Calculated properties

Within r2SCAN, NZP-type BaZr4(PO4)6 is found to have a static dielectric constant of 11.1. the palladium zirconium fluoride PdZrF6 [#148] was studied in r2SCAN, where its vibrational contribution to the free energy at 50 K equals 47 meV per atom, its vibrational contribution to the free energy at 100 K equals 44 meV per atom, its vibrational contribution to the free energy at 200 K equals 30 meV per atom, its vibrational contribution to the free energy at 298 K equals 6 meV per atom, its vibrational contribution to the free energy at 600 K equals -107 meV per atom and its vibrational contribution to the free energy at 1000 K equals -315 meV per atom. iridium diphosphide [#14] was studied in r2SCAN, where its main Raman peak position equals 469 cm^-1, its strongest Raman peak area as % of total spectral area equals 26, its differential Raman cross section per unit volume of the strongest line equals 2100 ×10⁻⁹ per cm per sr, its combined scattering efficiency of all Raman-active modes equals 8200 ×10⁻⁹ per cm per sr and its ⟨ε∞⟩ equals 15.03. Within HSE06, mobile holes (h⁺) in MgAgAs-type ErPtSb is found to have a thermoelectric power at 600 K and a carrier density of 1e+18 cm⁻³ of 529 uV/K, a thermoelectric power at 600 K and a carrier density of 1e+19 cm⁻³ of 333 uV/K, a thermoelectric power at 600 K and a carrier density of 1e+20 cm⁻³ of 152 uV/K and a thermoelectric power at 600 K and a carrier density of 1e+21 cm⁻³ of 46 uV/K. the strontium zinc fluoride SrZn2F6 [#12] was studied in r2SCAN (remark: has imaginary modes), where its min. phonon freq. (imag. as negative) equals -26 cm^-1, its high-frequency edge of the phonon DOS equals 486 cm^-1 and its highest longitudinal-optic mode frequency at the Brillouin zone centre equals 486 cm^-1. Within r2SCAN+rVV10, the lanthanum aluminum telluride LaAlTe2 [#6] (at a temperature of 300 K) is found to have a κph ∥ a of 5.0 W/m-K, a κph ∥ b of 5.4 W/m-K and a κph ∥ c of 4.7 W/m-K. Holes in TaS4 [C2/c] was studied in HSE06 + spin-orbit coupling, where its thermoelectric power at 900 K and a carrier density of 1e+18 cm⁻³ equals 701 uV/K, its thermoelectric power at 900 K and a carrier density of 1e+19 cm⁻³ equals 514 uV/K, its thermoelectric power at 900 K and a carrier density of 1e+20 cm⁻³ equals 316 uV/K and its thermoelectric power at 900 K and a carrier density of 1e+21 cm⁻³ equals 114 uV/K. Within HSE06, the Pt(4f7/2) photoemission peak of intermetallic Pt2In3 [#164] is found to have a binding energy below the Fermi energy of 70.70 eV. Within r2SCAN+rVV10, the lithium cerium bromide Li2CeBr6 [#162] is found to have an E_form of -1.75 eV per atom. Rb2Pt(IO3)6 [#148] (at a temperature of 600 K) was studied in r2SCAN, where its median heat-carrier MFP equals 7.0 nm, its median velocity of the phonons responsible for heat conduction equals 1.8 km s⁻¹ and its thermal-conductivity-weighted median phonon lifetime equals 3.6 ps. Ca2MgBiSb [Cmc21] was studied in r2SCAN, where its na equals 3.213, its nb equals 3.241 and its n (E ∥ c) equals 3.182. Within r2SCAN+rVV10, ZnMnTe2 [R3m] is found to have a high-frequency edge of the phonon DOS of 217 cm^-1, a highest longitudinal-optic mode frequency at the Brillouin zone centre of 217 cm^-1, an average phonon frequency ⟨ω⟩ of 128 cm^-1, a θD (from mean phonon frequency) of 245 K, a width of the largest phonon bandgap of 21 cm^-1 and a vibrational zero-point energy of 23.7 meV per atom. N-type carriers in half-Heusler FeZrTe was studied in r2SCAN + spin-orbit coupling (remark: The undoped crystal's own electrons and holes change the coefficient by 10 μV/K or more up to 10¹⁸ per cm³ at 900 K, and the second set's often at heavier doping and lower temperature too. Those values hang on the gap, and on giving electrons and holes the same relaxation time. r2SCAN usually makes a gap too narrow. HSE06 gives these bands a gap of 1.77 eV), where its thermoelectric power at 900 K and a carrier density of 1e+18 cm⁻³ equals -687 uV/K, its thermoelectric power at 900 K and a carrier density of 1e+19 cm⁻³ equals -676 uV/K, its thermoelectric power at 900 K and a carrier density of 1e+20 cm⁻³ equals -480 uV/K and its thermoelectric power at 900 K and a carrier density of 1e+21 cm⁻³ equals -284 uV/K. Within r2SCAN, Y4N2S3 [#12] (at a temperature of 300 K) is found to have a third-order anharmonic force in classically sampled thermal configurations as a percent of the harmonic force of 14, a percentage share of four-phonon interactions in the scattering of heat-conducting phonons of 6 and a percentage contribution of tunneling to thermal conductivity of 1. Within r2SCAN+U+rVV10, CoW2Cl10 [Cc] (remark: without LO-TO splitting) is found to have an ω_max(Γ) of 387 cm^-1. Within r2SCAN, Rb5(HF2)F4·2H2O [#56] is found to have a high-frequency edge of the phonon DOS of 3193 cm^-1, a highest longitudinal-optic mode frequency at the Brillouin zone centre of 3193 cm^-1, an average phonon frequency ⟨ω⟩ of 577 cm^-1, a θD (from mean phonon frequency) of 1107 K, a width of the largest phonon bandgap of 1429 cm^-1 and a vibrational zero-point energy of 107.3 meV per atom. Within r2SCAN+rVV10, BaAu2GeSe3S [#1] is found to have a formation energy relative to the convex hull of 25 meV per atom, a cohesion energy of 3.93 eV per atom, a calculated density of 6.76 g/cc and a formation energy E_f calculated with spin–orbit coupling (SOC) of -0.780 eV per atom. Electrons in Cd3BeSe4 [P-43m] was studied in r2SCAN + spin-orbit coupling, where its thermoelectric power at room temperature and a carrier density of 1e+18 cm⁻³ equals -246 uV/K, its thermoelectric power at room temperature and a carrier density of 1e+19 cm⁻³ equals -90 uV/K and its thermoelectric power at room temperature and a carrier density of 1e+20 cm⁻³ equals -24 uV/K. intermetallic Mn3Ni2 [#123] was studied in r2SCAN, where its Δa/a0 in percent at a ΔV/V0 of 1% equals 0.30 and its % change in c per 1% change in cell volume equals 0.39. Within r2SCAN+U, rhombohedral FeF3 [R-3c] is found to have a √⟨u²⟩ per Cartesian component for Fe at 0 K of 0.040 angstrom and a √⟨u²⟩ per Cartesian component for F at 0 K of 0.065 angstrom. Within r2SCAN, copper selenate [#62] is found to have an rms displacement u_rms of O along [100] at T = 298 K of 0.108 angstrom, an RMS atomic displacement (O, b axis, 298 K) of 0.100 angstrom and an rms vibrational amplitude of oxygen in the c direction at 298 K of 0.111 angstrom. Within HSE06, RbReO4 [I41/a] is found to have an electronic dielectric constant of 2.52, a real part of the refractive index of 1.59, a n_max − n_min of 0.023, a reflectance R (hν < Eg) of 0.052 and an electronic part of the polarisability (αel) of 9.06 Å³ per formula unit. Within r2SCAN+U, the cesium thallium iron fluoride Cs2TlFeF6 [#225] is found to have a vibrational contribution to the free energy at 50 K of 31 meV per atom, a vibrational contribution to the free energy at 100 K of 24 meV per atom, a vibrational contribution to the free energy at 200 K of -1 meV per atom, a vibrational contribution to the free energy at 298 K of -37 meV per atom, a vibrational contribution to the free energy at 600 K of -189 meV per atom and a vibrational contribution to the free energy at 1000 K of -449 meV per atom. UNCl [P4/nmm] (at 300 K) was studied in r2SCAN, where its v_median of heat carriers along the axis of largest κ equals 2.2 km s⁻¹ and its median lifetime of heat-carrying phonons along the direction of highest thermal conductivity equals 5.2 ps.